crystal	space group	case	functional	remark	theoretical band gap E$_g$ [eV]
Ge2Bi2Te5	Cm	-	revTPSS	doubtful: the k-points may have missed a band edge, or a crossing of bands	0.38
orthorhombic iron nickel boride FeNiB$_2$	Amm2	(010)-oriented surface, d$_{slab}$ = 8.8 Å	PBE	-	0.00